Computed values

silver aluminum ditelluride (AgAlTe2) (I-42d)
functional: r2SCAN with spin–orbit coupling
intrinsic Seebeck coefficient at 900 K with DOS scattering: -879 uV/K

β-stannous sulfide
functional: r2SCAN with spin–orbit coupling
remark: The undoped crystal's own electrons and holes change the coefficient by 10 μV/K or more up to 10¹⁸ per cm³ at 600 K and up to 10¹⁹ at 900 K, and the second set's often at heavier doping and lower temperature too. Those values hang on the gap, and on giving electrons and holes the same relaxation time. r2SCAN usually makes a gap too narrow. HSE06 gives these bands a gap of 0.55 eV
intrinsic Seebeck coefficient at 300 K with DOS scattering: 275 uV/K
intrinsic Seebeck coefficient at 600 K with DOS scattering: 96 uV/K
intrinsic Seebeck coefficient at 900 K with DOS scattering: 20 uV/K

Ag2CuPSe4 (I-4)
functional: r2SCAN with spin–orbit coupling
remark: The undoped crystal's own electrons and holes change the coefficient by 10 μV/K or more up to 10¹⁸ per cm³ at 600 K and up to 10¹⁹ at 900 K, and the second set's often at heavier doping and lower temperature too. Those values, of which some even have their sign reversed, hang on the gap, and on giving electrons and holes the same relaxation time. r2SCAN usually makes a gap too narrow. HSE06 gives these bands a gap of 1.22 eV
intrinsic Seebeck coefficient at 600 K with DOS scattering: -422 uV/K
intrinsic Seebeck coefficient at 900 K with DOS scattering: -254 uV/K

monoclinic nickel diphosphide
functional: r2SCAN with spin–orbit coupling
remark: The undoped crystal's own electrons and holes change the coefficient by 10 μV/K or more up to 10¹⁹ per cm³ at 600 K and up to 10²⁰ at 900 K, and the second set's often at heavier doping and lower temperature too. Those values, of which some even have their sign reversed, hang on the gap, and on giving electrons and holes the same relaxation time. r2SCAN usually makes a gap too narrow
intrinsic Seebeck coefficient at 300 K with DOS scattering: -791 uV/K
intrinsic Seebeck coefficient at 600 K with DOS scattering: -398 uV/K
intrinsic Seebeck coefficient at 900 K with DOS scattering: -268 uV/K

chalcopyrite GeMgSb2
functional: HSE06 with spin–orbit coupling
intrinsic Seebeck coefficient at 600 K with DOS scattering: 190 uV/K
intrinsic Seebeck coefficient at 900 K with DOS scattering: 198 uV/K

Au2O7Se2 (Pba2)
functional: r2SCAN with spin–orbit coupling
remark: The undoped crystal's own electrons and holes change the coefficient by 10 μV/K or more up to 10¹⁸ per cm³ at 900 K, and the second set's often at heavier doping and lower temperature too. Those values hang on the gap, and on giving electrons and holes the same relaxation time. r2SCAN usually makes a gap too narrow. HSE06 gives these bands a gap of 3.03 eV; The holes are so heavy that they may hop rather than move in bands, which the calculation assumes
intrinsic Seebeck coefficient at 900 K with DOS scattering: -943 uV/K

CuP3Si2 (Cc)
functional: HSE06 with spin–orbit coupling
intrinsic Seebeck coefficient at 600 K with DOS scattering: -500 uV/K
intrinsic Seebeck coefficient at 900 K with DOS scattering: -281 uV/K

GePtZr (Pnma)
functional: r2SCAN with spin–orbit coupling
remark: The undoped crystal's own electrons and holes change the coefficient by 10 μV/K or more up to 10²⁰ per cm³ at 300 K, up to 10²¹ at 600 K and up to 10²¹ at 900 K, and the second set's often at heavier doping and lower temperature too. Those values, of which some even have their sign reversed, hang on the overlap, and on giving electrons and holes the same relaxation time. HSE06 gives these bands no gap
intrinsic Seebeck coefficient at 300 K with DOS scattering: -18 uV/K
intrinsic Seebeck coefficient at 600 K with DOS scattering: -34 uV/K
intrinsic Seebeck coefficient at 900 K with DOS scattering: -34 uV/K